Simulation summary

ωB97X-D3(BJ) run on gaseous RuH2F2, name: difluorodihydridoruthenium finished: r(Ru-H) (center to ligand) = 1.538 Å, r(Ru-F) (center to ligand) = 1.842 Å, F–Ru–F interatomic angle = 165 degrees, fluorine–ruthenium–hydrogen angle = 96 degrees, H–Ru–H interatomic angle = 82 degrees
HSE06 + transition-state theory with a kT/h prefactor run on regular Al-O bond near the interface of Al2O3 on As-terminated In0.5Ga0.5As(001), 1.0 Å into the amorphous Al2O3 from interface 1, the upper As-terminated (001) face of In0.5Ga0.5As against Al2O3, total charge 0, reaction: Al-O + H2 → Al-H + H-O (remark: one path at one site in one model; the bonds that change differ from those named; not checked against measurements) finished: log₁₀ of the forward reaction rate (s⁻¹) including zero-point energy at 125 °C = -14.0, log₁₀ of the forward reaction rate (s⁻¹) including zero-point energy at 400 °C = -2.8
r2SCAN+rVV10 run on freestanding Hf0.5Zr0.5O2 membrane with (100) faces and 6 cation layers, derived from the antipolar orthorhombic Pbca polymorph, indexed on a 10.0 × 5.2 × 5.1 Å cell, Hf and Zr in alternate planes, at -3% biaxial strain, bare (remark: not checked against measurements; it may have no barrier to the lower form; only metastable) finished: average Bader charge per cation in cation layer 1 from each surface, both sides averaged = 2.59 e, average Bader charge per cation in cation layer 2 from each surface, both sides averaged = 2.65 e, average Bader charge per cation in cation layer 3 from each surface, both sides averaged = 2.66 e
DFT-PBEsol run on hafnium silicide HfSi2 in Cmcm, N in an interstitial position (remark: not checked against measurements) finished: relative formation energy of N (most stable site = 0) under extreme Hf-rich conditions, at which a native defect forms at no energy cost = 0.45 eV, relative formation energy of N (most stable site = 0) under extreme Si-rich conditions, at which a native defect forms at no energy cost = 0.72 eV, ΔE_f relative to the most stable N site (midpoint chemical potentials) = 0.00 eV
ωB97X-D3(BJ) run on the gas-phase abstraction Cu(iPr-amd) + CH3 → Cu(CH3CH(CH2)NC(CH3)NCH(CH3)CH3) + CH4, iPr-amd: N,N'-diisopropylacetamidinate finished: net atomic charge of Cu in the first product by Hirshfeld partitioning = 0.43 e, new C–H bond length in the second product = 1.10 Å, MBO of the newly formed C–H bond in product 2 = 1.00, C Hirshfeld charge (product 2) = -0.17 e
PBE0-D3(BJ)//ωB97X-D3(BJ) run on the gas-phase dissociation SiH3F → SiH2F + H (remark: not checked against measurements) finished: BDE(0 K) = 3.78 eV
r2SCAN+rVV10 run on HI/α-Al2O3(0001) (clean surface), coverage 0.73 per nm², reacted: split into I (on Al) and H (on O), 1 I-H bond opened (remark: not checked against measurements; other products may be lower) finished: adsorption energy of the reacted state relative to the gas-phase molecule (negative if exothermic) = -2.15 eV
r2SCAN+rVV10 run on wurtzite AlN with Sc on 8.33% of the cation sites, (0001) film at -2% biaxial strain, one quasi-random Al44Sc4N48 cell, uniform polarization reversal through the layered hexagonal structure (remark: not checked against measurements) finished: energy barrier to polarisation reversal, ΔE_b = 548.7 meV per formula unit, reaction energy of polarization switching, E_final − E_initial, without dopant rearrangement = 0.0 meV per formula unit
r2SCAN-D4//ωB97X-D3(BJ) run on Cl-atom loss on electron ionization of gaseous MoF2Cl (products: MoF2⁺ + Cl + 2 e⁻) (remark: not checked against measurements) finished: thermodynamic threshold energy at 0 K = 13.10 eV
r2SCAN+rVV10 run on a-Si3N4 with 4.3 NH2/nm² and 4.3 NH/nm², surface N atom (bonded to H and 2 Si, and to Hf of the adsorbate; donating an H bond to N; 0.9 Å below the adsorbate-free surface's top heavy atom) beside reacted HfBr4 (split into Br3Hf (on N) and Br (on Si)), coverage 0.86 per nm² (remark: one small patch, and a learned potential made the glass; the surface is metastable, as it has a lower form; other products may be lower) finished: length of the N–H bond = 1.03 Å, smallest bond length d(N–Si) = 1.77 Å, maximum N–Si bond length = 1.84 Å, d(N–Hf_ads) = 2.16 Å, H···acceptor distance of the hydrogen bond donated to N = 2.37 Å
r2SCAN+rVV10 run on tetragonal (P42/nmc) Hf0.5Zr0.5O2 with Sc on 6.25% of the cation sites and compensating vacancies on 1.56% of the O sites, clamped to the polar phase's (111) plane at 0% biaxial strain, in its own lowest orientation, one quasi-random Hf15Zr15Sc2O63 cell finished: effective coordination number of oxygen = 3.4, d_mean(O), bond length = 2.146 Å
HISS run on a-InGaZnO (In:Ga:Zn = 1:2:1) with one O atom replaced by Cl, mean over sites, Fermi level at the conduction band minimum, against ½Cl2 and ½O2 (remark: a learned potential made the glass; not checked against measurements) finished: E^f (q = +1) = 2.07 eV
HSE06 (partly with r2SCAN force constants) + T-matrix and Boltzmann transport run on monoclinic HfO2 in P2_1/c, H in an interstitial position, charge -1, no free-carrier scattering, 1e20 defects/cm³ (remark: the same calculation in r2SCAN missed its lab check on dopants that give free carriers; the defect's scattering is probably a little low; the host's anharmonic force constants fit less well than usual) finished: average rate of phonon scattering by defects at 1.5 THz = 2.9 ns⁻¹, average rate of phonon scattering by defects at 2 THz = 22 ns⁻¹, average rate of phonon scattering by defects at 3 THz = 38 ns⁻¹, average rate of phonon scattering by defects at 4 THz = 42 ns⁻¹, average rate of phonon scattering by defects at 6 THz = 59 ns⁻¹, average rate of phonon scattering by defects at 8 THz = 83 ns⁻¹
LAK on r2SCAN geometries run on amorphous InGaZnO_x (In/Ga/Zn molar ratio 4/2/3), O atom (bonded to 2 In and 2 Zn; 2.68 Å from the defect) at an O vacancy (charge +2; the missing O was bonded to 2 In, 1 Ga and 1 Zn; nearest metals In at 2.0 Å, Zn at 2.3 Å, Ga at 2.3 Å, In at 2.7 Å and In at 3.4 Å) (remark: such values missed their lab check; a learned potential made the glass; the structure isn't a minimum in HSE06) finished: C_Q(¹⁷O) = 2.87 MHz
r2SCAN+rVV10 run on polar o-ZrO2 with 12.5% of the cations replaced by Ga and 3.12% of the O sites left vacant as compensation, (001) film at 0% biaxial strain, one quasi-random Zr28Ga4O62 cell (remark: the polar phase is strongly distorted) finished: average transverse effective charge Z*_T of Ga = 3.44 e, average transverse effective charge Z*_T of Zr = 5.29 e, average transverse effective charge Z*_T of O = -2.61 e
r2SCAN on HSE06 geometries run on rutile SnO2 in P4_2/mnm, Al–vacancy defect pair (Al_Sn–V_O), charge +2, spin 1/2, about Cs symmetry, nucleus: Sn with 6 O at 2.02 to 2.26 Å, 2.26 Å from the atom with the most spin (remark: the isotropic part lacks core polarization) finished: ¹¹⁹Sn isotropic hyperfine parameter = 78.9 MHz, anisotropic ¹¹⁹Sn hyperfine coupling constant b (A∥ = a + 2b) = 4.37 MHz
DFT-HSE06 run on N substituting for O, with F added, near the a-Al2O3/a-InGaZnO4 interface, 6.5 Å into the amorphous InGaZnO4 from interface 1 (remark: one site in one model; a metastable level; the glass itself may hold the carrier; includes a wider rearrangement of the stack; an unsure charge correction; its depth differs with its charge; this method missed its lab check) finished: Fermi level above the amorphous InGaZnO4 VBM at which charge states +4 and +3 have equal formation energy = 2.44 eV
LAK with a full core hole on r2SCAN geometries run on amorphous InGaZnO4 (cooled at 270 K/ps), O atom (of a hydroxyl; neighbours Zn at 1.98 Å (which has 4 O), Zn at 1.99 Å (5 O), In at 2.13 Å (5 O); H at 1.030 Å; 1.03 Å from the defect) at interstitial H (charge +1; as a hydroxyl; nearest metals Zn at 2.4 Å, Zn at 2.5 Å, Zn at 2.6 Å, Ga at 2.6 Å and In at 2.6 Å) (remark: such values missed their lab check; a learned potential made the glass) finished: O K-edge NEXAFS onset shift referenced to the same atom without the defect = 2.15 eV, change in oxygen K-edge X-ray absorption centroid energy from that of the same atom without the defect = 1.53 eV
r2SCAN-D4//ωB97X-D3(BJ) run on gaseous RhClBr, name: bromochlororhodium (remark: not checked against measurements) finished: ionisation energy (vertical) = 9.42 eV, EA (vertical) = 3.15 eV, adiabatic electron affinity E_ea = 3.23 eV, VDE (anion) = 3.32 eV
r2SCAN + a Boltzmann-Landauer line model run on a polycrystalline θ-CuAl2 interconnect line with no liner, trench twice as deep as wide, 295 K, diffuse walls, grains as long as the conductor is wide (remark: not checked against measurements; some of the line model's inputs missed their lab checks; the grain boundaries' resistance may not be converged) finished: resistance per length, 8 nm wide trench = 1880 Ω/μm, resistance per length, 10 nm wide trench = 1020 Ω/μm, resistance per length, 15 nm wide trench = 340 Ω/μm, resistance per length, 20 nm wide trench = 160 Ω/μm, resistance per length, 50 nm wide trench = 16.6 Ω/μm
r2SCAN-D4/SMD//B3LYP-D4 run on aqueous V-O scission with HCl as the etching species (VO(OH)2-OVO(OH)2 cluster for V2O5), 3 further explicit waters, etchant at 1 mol/L, its parts already together, an alternative to the lowest path found, a path on which the metal first binds the new group (remark: this method missed its lab check; the metal has fewer neighbors than in many solids, so may react far more easily than its film; the metal may hold too few waters; ωB97M-V's barriers on metals are below measured ones; forms with a further bridge, which can be much lower, were left out) finished: effective activation Gibbs energy at 25 °C (maximum rise above the lowest preceding minimum, reactants included) = 75.4 kJ/mol
r2SCAN+rVV10 run on MgCp2 adsorbed on bare W(110), coverage 0.88 per nm², intact (remark: partly dissociated, with a bond stretched by over 18%) finished: net atoms-in-molecules (Bader) charge on the adsorbate = -0.96 e, adsorbate-induced work function change = -1.44 eV
harmonic transition-state theory on RPBE//rev-vdW-DF2 run on *Mo(C2H5)Cl3 + *H → *MoCl3 + *C2H6 on Mo(110) (remark: a bond is so stretched that an adsorbate may be little more than its pieces; further bonds break past the saddle) finished: lg(k_f/s⁻¹) at 200 °C, site-normalised, unit coverages = 3.0, lg(k_f/s⁻¹) at 300 °C, site-normalised, unit coverages = 4.9, lg(k_f/s⁻¹) at 400 °C, site-normalised, unit coverages = 6.2
DFT-r2SCAN run on zinc-blende AlAs in F-43m, interstitial Fe (remark: a lower state may be missing) finished: number of unpaired electrons in the +2 charge state = 4, number of unpaired electrons in the +1 charge state = 3, number of unpaired electrons in the 0 charge state = 2, local magnetic moment on the Fe atom in charge state +2, within its PAW sphere = 3.15 Bohr magnetons, local magnetic moment on the Fe atom in charge state +1, within its PAW sphere = 2.76 Bohr magnetons, local magnetic moment on the Fe atom in charge state 0, within its PAW sphere = 2.12 Bohr magnetons
ωB97M-V//ωB97X-D3(BJ) run on gas-phase ion-pair formation e⁻ + Zn(SiMe3)2 → Zn(SiMe3)⁺ + SiMe3⁻ + e⁻ (remark: not checked against measurements) finished: thermodynamic threshold energy at 0 K = 7.72 eV
r2SCAN-D4/SMD//B3LYP-D4 run on aqueous cleavage of the Si-H bond of SiH(SiH3)2-H (a cluster model of silicon) by HF with acetic acid, 3 further explicit waters, etchant at 1 mol/L, its parts already together, associative path (remark: this method missed its lab check) finished: Gibbs free energy of the reactant complex relative to the separated reactants at 25 °C = 31.6 kJ/mol, Gibbs free energy of the intermediate (adduct) relative to the separated reactants at 25 °C = 79.6 kJ/mol, Gibbs energy ΔG of the post-reactive complex relative to the reactants at infinite separation (25 °C) = -25.0 kJ/mol
DFT-r2SCAN run on amorphous In-Ga-Zn oxide (In:Ga:Zn = 2:1:3), O atom (bonded to 2 In and 1 Ga; 2.61 Å from the defect) at interstitial H (charge -1; as H on metal; nearest metals Ga at 1.6 Å, Ga at 2.0 Å, Zn at 2.6 Å, Zn at 3.1 Å and In at 3.3 Å) (remark: such values missed their lab check; a learned potential made the glass; usually not the lowest form at this charge) finished: C_Q(¹⁷O) = 4.75 MHz, η (EFG) = 0.47
DFT (LDA) run on polar o-HfO2 with 12.5% of the cations replaced by Al and 3.12% of the O sites left vacant as compensation, (001) film at -2% biaxial strain, one quasi-random Hf28Al4O62 cell, single domain, axis 1 the long one and 3 along the polarization as counted from fluorite (remark: not checked against measurements; a more distorted form of the stress-free polar phase is lower) finished: piezoelectric tensor element e33 = -1.94 C/m2, piezoelectric tensor element e31 = -1.07 C/m2, piezoelectric tensor element e32 = -1.73 C/m2, piezoelectric tensor element e15 = -0.02 C/m2, piezoelectric tensor element e24 = 0.62 C/m2
RPBE//r2SCAN+rVV10 run on GaF3(01-12) at its fivefold site, reaction Ga(OCH3)3* → Ga vacancy + Ga(OCH3)3(g) at a top Ga atom (originally bonded to 5 F), 2.01 nm² cell (remark: not checked against measurements; a state may be metastable) finished: desorption energy (E_des) of the etch product = 1.39 eV
DD-PBE0 on HSE06 geometries run on beta-Ga2O3 in C2/m, C atom occupying an O lattice site, charge +1, spin 1/2, on the O site with 3 Ga at a mean 1.87 Å, about Cs symmetry, nucleus: Ga with 5 O at 1.90 to 2.07 Å, 2.99 Å from the atom with the most spin (remark: this charge is never the stable one) finished: ⁶⁹Ga nuclear quadrupole coupling eQV_zz/h = 24.5 MHz, Voronoi spin population of the atom = 0.004 electrons
HSE06//r2SCAN+rVV10 run on OH/H2O-terminated GaN(0001) (3:1, one ligand on every top Ga) after HCl adsorption at 1.9 nm⁻², 1.05 nm² cell (remark: a rebuilt layer, which a real surface needn't reach; the polar slab has an unscreened field; the starting surface has a lower form) finished: change in the vacuum level from the unmodified surface, with potentials aligned deep in the slab = 0.60 eV
RPBE on r2SCAN+rVV10 geometries run on single Re atom on freestanding pristine monolayer 1H-WSe2 (remark: the same calculation in r2SCAN+rVV10 missed its lab check; a second code binds it more weakly; a lower state that displaces an atom of the sheet isn't counted) finished: E_sheet + E_free atom − E_sheet+atom at the most stable site = 0.76 eV